Calculated properties

compound; space group; case; functional; remark; result
gas-phase protolysis of the tin complex Sn(N(CH3)2)4 by CH3OH to give Sn(N(CH3)2)3(CH3O) + HN(CH3)2; -; -; PW6B95-D3(BJ)//ωB97X-D3(BJ); the same calculation in ωB97M-V missed its lab check on activation energies; activation enthalpy ΔH‡ at 298 K for the singlet pathway from isolated reactants -5.6 kJ/mol
w-ZnO:Co with Co at 16.7% of cation sites; -; stress-free, single Zn40Co8O48 special quasirandom structure, lowest-barrier path found without constraints for polarization reversal in 48 formula units; HSE06 on r²SCAN+rVV10 geometries; a structure has almost no gap, so the k-mesh may be too coarse; theoretical energy band gap (at the transition state) 1.89 eV
gaseous Pd(OH)(hfac); -; name: (hexafluoroacetylacetonato)(hydroxo)palladium; binary-encounter-Bethe (BEB) theory on G0W0 levels//ωB97X-D3(BJ); not checked against measurements; "total electron-impact ionization cross section at 10 eV 0.0324 Å²; total electron-impact ionization cross section at 12 eV 0.528 Å²; total electron-impact ionization cross section at 15 eV 1.99 Å²; total electron-impact ionization cross section at 20 eV 5.81 Å²; total electron-impact ionization cross section at 30 eV 13.4 Å²; total electron-impact ionization cross section at 50 eV 21.4 Å²"
wurtzite AlN; P63mc; Be on Al's site next to S on N's site, charge +1, spin 1/2, about Cs symmetry, nucleus: N with 4 Al at 1.89 Å, 2.89 Å from the atom with the most spin; DD-PBE0 on HSE06 geometries; -; "¹⁴N Fermi contact hyperfine constant 2.68 MHz; ¹⁴N anisotropic hyperfine constant b (A∥ = a + 2b) 2.23 MHz; ¹⁴N nuclear quadrupole coupling constant 0.17 MHz; integrated spin magnetization in the atom's Voronoi volume 0.038 electrons"
NH2/H-terminated GaN(10-10) (NH2 on every top Ga, H on every top N) with 1.0 NH2 nm⁻² exchanged for F; -; periodic surface cell, 0.99 nm² in area; r²SCAN+rVV10; -; "q_F from Bader charge analysis, averaged over added F with 1 Ga in the first coordination shell -0.78 e; mean F-Ga bond length for added F bonded to 1 Ga 1.809 Å"
glassy InGaZnO4; -; reaction In-O + HBr → In-Br + H-O of one molecule with one In-O bond, at a 2.19 Å In–O bond taken as representative, attacked In coordinated to 6 O, leaving O to 4 In at angles of 108°, 112° and 139° to the bond, FS; r²SCAN+rVV10; "a learned potential made the glass; other bonds change too; the molecule falls apart with no barrier; the attacked bond doesn't fully break"; "In–O distance (attacked atom to leaving atom) 2.49 Å; In–Br_mol distance at the attacked In 2.64 Å; distance between the attacking molecule's bromine and the transferring hydrogen 2.12 Å; r(leaving O···transferred H) 0.98 Å"
monoclinic zirconia; -; N–Sc complex (N(O)–Sc(Zr)), charge +1, spin 1/2, on the O site with 3 Zr at a mean 2.09 Å, about C1 symmetry, nucleus: Zr with 7 O at 2.08 to 2.28 Å, 3.14 Å from the atom with the most spin; HSE06; the isotropic part lacks core polarization; b(⁹¹Zr) (axial hf coupling, A∥ = a + 2b) -1.80 MHz
C dangling bond (backed by three Si, a C adatom over a second-layer C) with added SH near the interface of SiO2 on the polar faces of 4H-SiC; -; 0.4 Å into the a-SiO2 from interface 1, (0001) Si face of 4H-SiC in contact with SiO2; r2SCAN; "one site in one model; shallow levels aren't counted; a lower structure may be missing; the passivant also bonds to other atoms; the defect moves or rebonds away from this site; a nearby site is lower; a lower state of another sort isn't counted; its depth differs with its charge"; "favoured charge state with the Fermi energy at the 4H-SiC VBM 2 e; stable charge state for E_F at the 4H-SiC conduction band minimum 0.00 e"
amorphous In-Zn oxide (In:Zn = 1:2); -; "O atom (neighbours Zn at 1.88 Å (which has 4 O), Zn at 2.04 Å (4 O), In at 2.24 Å (6 O), In at 2.30 Å (5 O); 2.37 Å from the defect) at interstitial H (charge -1; as H on metal; nearest metals Zn at 1.6 Å, In at 1.8 Å, Zn at 2.4 Å, Zn at 2.9 Å and Zn at 3.1 Å)"; HSE06 on r²SCAN geometries; "such values missed their lab check; a learned potential made the glass; usually not the lowest form at this charge"; "C_Q (e²qQ/h) of ¹⁷O 3.64 MHz; EFG asymmetry parameter η 0.49"
Co; Fm-3m; kink in the step along [011] on the (100) surface, unreconstructed, from the vicinal (11 -2 1) surface with kinks 7.3 Å apart and terraces 9.0 Å wide; PBEsol; the same calculation in r2SCAN+rVV10 missed its lab check; "energy cost of forming a single kink 202 meV; inverse linear density of thermal kinks estimated at 25 °C with no kink–kink interaction 320 nm; inverse linear density of thermal kinks estimated at 200 °C with no kink–kink interaction 18 nm; inverse linear density of thermal kinks estimated at 400 °C with no kink–kink interaction 4.2 nm"
2H-WSe2 (P63/mmc) substitutionally doped with nitrogen to 3.2×10²⁰ cm⁻³ (1% of the selenium sites); -; bulk layered material, ordered neutral dopants, lattice constants fixed at pristine r2SCAN+rVV10 values, SOC neglected; TASK on r²SCAN+rVV10 geometries; "not checked against measurements; its carriers are neither clearly free nor bound"; "separation above the conduction band edge of the valley at 0.25 of the way from K to H, undoped host 0.186 eV; change on doping of the conduction-band valley energy at 0.25 from K to H relative to E_C -0.027 eV; depth of the valence valley at K below the valence band edge in the undoped host 0.222 eV"
CoSi2(111) (bare, Si-Co-Si termination); -; "Cl atom (bonded to Ga, and to Si of the surface; one of 2 alike) of intact adsorbed GaCl3, areal coverage of 0.91 per square nanometer"; PBEsol ΔSCF on r²SCAN+rVV10 geometries; "its lab check passed, but had no case like this; partly dissociated, with a bond stretched by over 18%; at best metastable, as a reacted form is lower"; Cl 2p3/2 BE (vs. E_F, one-point calibration to experiment) 198.73 eV
thermal ALD of NiSi on Ni/Si-terminated NiSi(111) from Ni(iPr-amd)2, then SiH2I2; -; doses: 10 Pa for 2 s then 100 Pa for 10 s, with 5 s purges, iPr-amd: N,N'-diisopropylacetamidinate; a mean-field microkinetic model on optB88-vdW//rev-vdW-DF2 (worse than guessing on published processes); "this model missed its lab check; growth from the precursor alone may be false; the precursor already loosens a ligand as it lands; the model has no sink for the precursor's carbon, so any that stays limits growth; some by-products' volatility is assumed; no growth of NiSi, with solid SiC favoured; that may be false, as this functional puts deposition too far uphill"; "net Ni loading per cycle at T = 100 °C 0.0053 atoms/nm²; net Si loading per cycle at T = 100 °C 0.0053 atoms/nm²"
acetylacetone (enol) adsorbed on hydroxylated MgO(111), with 13.1 bridging OH per nm²; -; coverage 1.09 per nm², reacted: split into C5H7O2 (unbound) and H (on O), 1 O-H bond opened; RPBE-D3//r²SCAN+rVV10; "not checked against measurements; other products may be lower"; adsorption energy with surface reaction, referenced to the gas-phase molecule (exothermic negative) -0.90 eV
the reaction SiH4* → SiH3* + H* on Si-terminated C54-TiSi2(111) precovered with 3.9 (Cp) per nm²; -; 1.82 nm² cell; harmonic transition-state theory on r²SCAN+rVV10//rev-vdW-DF2; "the same calculation in rev-vdW-DF2 missed its lab check on clean surfaces' barriers; the layer has a lower arrangement that the search missed; the saddle has no imaginary mode on a rigid slab; the barrier may be too low, as DFT didn't follow the whole path"; "log10 of the rate constant of the forward reaction in s⁻¹ at 200 °C 3.4; log10 of the rate constant of the forward reaction in s⁻¹ at 300 °C 4.5; log10 of the rate constant of the forward reaction in s⁻¹ at 400 °C 5.3; log10 of the reactive sticking coefficient at 300 °C, neglecting site blocking by the layer -7.2"
interstitial H atom beneath the Mo(111) surface; -; H coverage of 1.9 atoms/nm², most favorable site 2.15 to 4.3 Å beneath the surface; RPBE on rescaled rev-vdW-DF2 geometries; the same calculation in rev-vdW-DF2 missed its lab check on pure metals; energy relative to the adsorbed state H* 1.07 eV